DFT results

According to ωB97M-V//ωB97X-D3(BJ), the pre-reaction complex of the gas-phase insertion WCl5 + GeH2 → W(GeH2Cl)Cl4 (doublet state) (remark: not checked against measurements; strong spin-orbit coupling is left out) has a ΔH_298 with respect to the isolated reactants of -112.5 kJ mol⁻¹.
At the r2SCAN-D4//ωB97X-D3(BJ) level, the gas-phase ligand-exchange reaction WHBr4 + BH3 → WH2Br3 + BH2Br (remark: not checked against measurements; strong spin-orbit coupling is left out) shows an enthalpy of reaction at 298 K of -1.8 kJ mol⁻¹.
According to r2SCAN+rVV10, an NbOI2-type monolayer of NbOClI (Cl and I on alternate bridges, with the metals paired across Cl) (uniform polarization reversal at fixed lattice, s is the path length over all atoms) (remark: not checked against measurements) has a polar displacement of the metal atoms along the metal–oxygen chains at path length s = 0.04 Å of 0.10 angstrom, a polar displacement of the metal atoms along the metal–oxygen chains at path length s = 0.07 Å of 0.08 angstrom, a polar displacement of the metal atoms along the metal–oxygen chains at path length s = 0.12 Å of 0.05 angstrom, a polar displacement of the metal atoms along the metal–oxygen chains at path length s = 0.17 Å of 0.02 angstrom and a polar displacement of the metal atoms along the metal–oxygen chains at path length s = 0.22 Å of 0.00 angstrom.
According to r2SCAN with HSE06 band edges, the point defect W_i in ordered In0.5Al0.5P (P-4m2) (remark: a lower state may be missing; spin-orbit coupling matters here, and is left out; less sure for a partly filled d or f shell; an unsure finite-size correction) has a (+3/+2) level relative to the valence band maximum of 0.34 eV and a (+3/+2) level's depth below the conduction band minimum of 1.93 eV.
At the DFT-r2SCAN level, TiSi2 (P6222) (C40 structure, in tension along [10-10], other stresses relaxed) shows a true stress at 1% elongation of 3.12 GPa, a true stress at 2.5% elongation of 7.34 GPa, a true stress at 5% elongation of 13.3 GPa, a true stress at 7.5% elongation of 17.8 GPa, a true stress at 10% elongation of 21.0 GPa and a true stress at 12.5% elongation of 22.8 GPa.
At the HSE06 on r2SCAN geometries level, an O atom (bonded to 3 In; 3.32 Å from the defect) at interstitial H (charge -1; as H on metal; nearest metals In at 1.9 Å, In at 2.0 Å, Zn at 2.7 Å, In at 3.2 Å and In at 3.4 Å) in amorphous In-Zn mixed oxide with a molar In-to-Zn ratio of 5:1 (remark: such values missed their lab check; a learned potential made the glass; usually not the lowest form at this charge) shows a nuclear quadrupole coupling constant C_Q of ¹⁷O of 6.11 MHz.
According to one-shot HSE06 on r2SCAN+rVV10 orbitals and geometries, a free-standing (0001) film of 4 cation layers cut from hexagonal (P-3m1) La2O3 (3 oxygen each replaced by 2 fluorine on each side per 53 Å² cell, 2×2 in-plane supercell, Miller indices from a 3.9×3.9×6.1 Å cell) (remark: not checked against measurements; the film left that phase as it relaxed, and what it became depends on the search; the phase may yet survive in DFT; the k-mesh can miss a band edge) has an E_vac − E_VBM averaged over both surfaces of 6.77 eV, an electron affinity referenced to the mean vacuum level of the two surfaces of 0.82 eV and a computed band gap (counting any surface states) of 5.95 eV.
According to DFT-r2SCAN, an In atom (bonded to 6 O; 3.86 Å from the defect) at an O vacancy (charge +2; the missing O was bonded to 1 In and 2 Ga; nearest metals In at 2.4 Å, Ga at 2.4 Å, Zn at 2.7 Å, Zn at 2.8 Å and Zn at 3.0 Å) in amorphous In-Ga-Zn-O (In:Ga:Zn = 1:2:1) (remark: not checked against measurements; a learned potential made the glass; without the cell's charged background, about 0.2 eV higher per unit of positive charge; with the core hole its sign may differ) has an initial-state In 1s core-level binding energy shift relative to the In average in the defect-free film of 0.53 eV and an In 1s binding energy shift in the initial-state approximation, relative to the same atom without the defect of -0.16 eV.